We ran r²SCAN+U on NaFeO2 (P41212) and found that its average phonon frequency of the Na atoms is 196 cm^-1, its average phonon frequency of the Fe atoms is 275 cm^-1 and its average phonon frequency of the O atoms is 413 cm^-1.
We ran r2SCAN on Sr3AgPtO6 (R-3c) and found that its DOS-weighted average phonon frequency ω_av is 267 cm^-1, its T_D derived from the average phonon frequency is 511 K, its largest gap in the phonon spectrum is 118 cm^-1, its zero-point vibrational energy (ZPVE) is 49.6 meV atom⁻¹ and its constant-volume specific heat (Cv, 298 K) is 0.351 J/(g K).
When K2VBr2F4 (Fmmm) is calculated with r²SCAN+U, the average phonon frequency of the K atoms is 116 cm^-1, the average phonon frequency of the V atoms is 319 cm^-1, the average phonon frequency of the Br atoms is 97 cm^-1 and the average phonon frequency of the F atoms is 271 cm^-1.
When Rb2PtF6 (P-3m1, trigonal) is calculated with r2SCAN, the average phonon frequency of the Rb atoms is 82 cm^-1, the average phonon frequency of the Pt atoms is 187 cm^-1 and the average phonon frequency of the F atoms is 306 cm^-1.
We ran r2SCAN on Rb2SrV4O12 (P4/nbm, tetragonal) and found that its average phonon frequency of the Rb atoms is 74 cm^-1, its average phonon frequency of the Sr atoms is 127 cm^-1, its average phonon frequency of the V atoms is 411 cm^-1 and its average phonon frequency of the O atoms is 413 cm^-1.
We ran r2SCAN on BaY2O4 (Pnma) and found that its average phonon frequency of the Ba atoms is 112 cm^-1, its average phonon frequency of the Y atoms is 190 cm^-1 and its average phonon frequency of the O atoms is 358 cm^-1.
We ran r2SCAN on LaRuGe3 (I4mm, tetragonal) and found that its average phonon frequency of the La atoms is 103 cm^-1, its average phonon frequency of the Ru atoms is 190 cm^-1 and its average phonon frequency of the Ge atoms is 155 cm^-1.
When tau-MnAl (P4/mmm) is calculated with r2SCAN, the average phonon frequency of the Mn atoms is 198 cm^-1 and the average phonon frequency of the Al atoms is 284 cm^-1.
We ran r2SCAN on Ta5Sb4 (I4/m) and found that its average phonon frequency of the Ta atoms is 132 cm^-1 and its average phonon frequency of the Sb atoms is 151 cm^-1.
We ran r²SCAN+rVV10 on Pb2CdO2Cl2 (C2/m, monoclinic) and found that its average phonon frequency of the Pb atoms is 83 cm^-1, its average phonon frequency of the Cd atoms is 117 cm^-1, its average phonon frequency of the O atoms is 376 cm^-1 and its average phonon frequency of the Cl atoms is 133 cm^-1.
When monoclinic Cu2SiS3 (Cc, monoclinic) is calculated with r2SCAN, the average phonon frequency of the Cu atoms is 118 cm^-1, the average phonon frequency of the Si atoms is 364 cm^-1 and the average phonon frequency of the S atoms is 286 cm^-1.
When pyrite-type GeN2 (Pa-3, cubic) is calculated with r2SCAN, the average phonon frequency of the Ge atoms is 272 cm^-1 and the average phonon frequency of the N atoms is 672 cm^-1.
When Ba2SiTe2Se2 (P2_1/m, monoclinic) is calculated with r²SCAN+rVV10, the average phonon frequency of the Ba atoms is 78 cm^-1, the average phonon frequency of the Si atoms is 347 cm^-1, the average phonon frequency of the Te atoms is 86 cm^-1 and the average phonon frequency of the Se atoms is 135 cm^-1.
When Ba3Mg2Cu2P4 (P-3m1) is calculated with r2SCAN, the DOS-weighted average phonon frequency ω_av is 173 cm^-1, the T_D derived from the average phonon frequency is 332 K, the largest gap in the phonon spectrum is 0 cm^-1, the zero-point vibrational energy (ZPVE) is 32.1 meV atom⁻¹ and the constant-volume specific heat (Cv, 298 K) is 0.360 J/(g K).
We ran r²SCAN+rVV10 on nevskite (BiSe) and found that its average phonon frequency of the Bi atoms is 73 cm^-1 and its average phonon frequency of the Se atoms is 117 cm^-1.
When Tl2PtBr2Cl4 (I4/mmm, tetragonal) is calculated with r²SCAN+rVV10, the average phonon frequency of the Tl atoms is 35 cm^-1, the average phonon frequency of the Pt atoms is 154 cm^-1, the average phonon frequency of the Br atoms is 116 cm^-1 and the average phonon frequency of the Cl atoms is 182 cm^-1.
We ran r²SCAN+rVV10 on ordered Hg0.5Cd0.5S (P-4m2, tetragonal) and found that its average phonon frequency of the Hg atoms is 56 cm^-1, its average phonon frequency of the Cd atoms is 98 cm^-1 and its average phonon frequency of the S atoms is 246 cm^-1.
We ran r2SCAN on alpha-MnS and found that its average phonon frequency of the Mn atoms is 130 cm^-1 and its average phonon frequency of the S atoms is 219 cm^-1.
When calciborite (CaB2O4) (Pccn) is calculated with r2SCAN, the average phonon frequency of the Ca atoms is 233 cm^-1, the average phonon frequency of the B atoms is 884 cm^-1 and the average phonon frequency of the O atoms is 556 cm^-1.
When Ba2CuO2Br (R-3m, rhombohedral) is calculated with r²SCAN+rVV10, the average phonon frequency of the Ba atoms is 97 cm^-1, the average phonon frequency of the Cu atoms is 172 cm^-1, the average phonon frequency of the O atoms is 368 cm^-1 and the average phonon frequency of the Br atoms is 88 cm^-1.
We ran r²SCAN+rVV10 on SrGe2P2 (R-3m, rhombohedral) and found that its DOS-weighted average phonon frequency ω_av is 177 cm^-1, its T_D derived from the average phonon frequency is 339 K, its largest gap in the phonon spectrum is 62 cm^-1, its zero-point vibrational energy (ZPVE) is 32.9 meV atom⁻¹ and its constant-volume specific heat (Cv, 298 K) is 0.394 J/(g K).
When ordered Hg0.5Zn0.5S (Pna2_1, orthorhombic) is calculated with r2SCAN, the average phonon frequency of the Hg atoms is 58 cm^-1, the average phonon frequency of the Zn atoms is 146 cm^-1 and the average phonon frequency of the S atoms is 256 cm^-1.
When C8H10Mn3N8O10 (P2_1/c, monoclinic) is calculated with r²SCAN+rVV10, the average phonon frequency of the Mn atoms is 182 cm^-1, the average phonon frequency of the C atoms is 948 cm^-1, the average phonon frequency of the O atoms is 480 cm^-1, the average phonon frequency of the N atoms is 679 cm^-1 and the average phonon frequency of the H atoms is 1696 cm^-1.
We ran r2SCAN on CaRuF6 (R-3, rhombohedral) and found that its average phonon frequency of the Ca atoms is 218 cm^-1, its average phonon frequency of the Ru atoms is 273 cm^-1 and its average phonon frequency of the F atoms is 287 cm^-1.